First-principles data

- BaCoGe2 (space group Cmcm, #63): r²SCAN elastic modulus c44 55.8 GPa, elastic modulus c55 35.0 GPa, elastic modulus c66 36.7 GPa
- HoAl3C3 (space group P63/mmc): r²SCAN formation energy from the elements -0.46 eV/atom